| Formula | System | Functional | Remark | EA [eV] |
|---|---|---|---|---|
| ScSbSe2Te | sheet | PBE | doubtful | 4.90 |
| ScTeCl | freestanding sheet | LDA | - | 5.09 |
| VSSe | freestanding sheet, -1% biaxial strain in its plane | r²SCAN | doubtful | 5.65 |
| NbMo2ReS8 | freestanding sheet, +2% biaxial strain in its plane | RPBE | - | 4.54 |
| AsSbSeTe2 | freestanding sheet | PBE | - | 4.26 |
| WMoSe4 | freestanding sheet, +3.6% uniaxial strain in its plane, at right angles to a shortest lattice vector, other dimensions held | PBEsol | - | 3.93 |
| Cu2WS2Se2 | freestanding sheet, +0.8% biaxial strain in its plane | HSEsol | doubtful | 4.14 |
| MoW3Se8 | freestanding sheet, +1% biaxial strain in its plane | PBE | - | 3.81 |
| MoTe2 | freestanding sheet | LDA | - | 3.94 |
| HfW2S3Se3 | freestanding sheet, +1% biaxial strain in its plane | r²SCAN | doubtful | 5.47 |
| TlGaTe2 | freestanding sheet, +1.5% uniaxial strain in its plane, at right angles to a shortest lattice vector, other dimensions held | HSE06@PBE | doubtful | 3.87 |
| HfSn3S8 | freestanding sheet | PBEsol | - | 5.84 |
| WTe2 | freestanding sheet, -0.75% biaxial strain in its plane | PBE+SOC | - | 3.57 |
| SnSe | freestanding sheet, -0.75% biaxial strain in its plane | PW91 | - | 3.62 |
| GeBi2Te4 | freestanding sheet, +1.5% biaxial strain in its plane | HSE06 | doubtful | 5.21 |
| GeS2 | freestanding sheet, -0.8% biaxial strain in its plane | PBE | - | 4.21 |
| TaRhS4 | freestanding sheet | HSE06 | - | 5.45 |
| Bi2Sb2Te3Se3 | sheet | LDA | - | 4.96 |
| PtSe2 | freestanding sheet | HSE06 | - | 4.27 |
| Al2BN3 | freestanding sheet, +1% biaxial strain in its plane | PBEsol | - | 2.17 |
| WCrO6 | freestanding sheet, +3% biaxial strain in its plane | PBE | doubtful | 8.24 |
| SnS | freestanding sheet | PBE | - | 3.15 |
| In2Ga2Se3Te | freestanding sheet | r²SCAN | doubtful | 3.94 |
| Al4TeSeS2 | freestanding sheet | LDA | doubtful | 4.05 |